| compound | method | remark | result |
|---|---|---|---|
| Fm-3m MgSe (100)/Fm-3m LiF (100) interface | r2SCAN+rVV10 | - | ideal work of separation 0.389 J/m2; shortest nearest-neighbor distance across the interface 2.21 Å; interface dipole potential step ΔV 2.02 eV |
| I41md NbP (103)/Fm-3m CdF2 (111) interface | r2SCAN+rVV10 | this method failed a lab check: work of separation | ideal work of separation 0.908 J/m2 |
| Pm-3m HoRh (110)/F-43m GaSb (110) interface | r2SCAN+rVV10 | this method failed a lab check: work of separation | ideal work of separation 2.18 J/m2 |
| Ia-3 Dy2O3 (110)/F-43m SiC (110) interface | r2SCAN+rVV10 | - | ideal work of separation 2.02 J/m2; shortest nearest-neighbor distance across the interface 1.69 Å; interface dipole potential step ΔV -2.76 eV |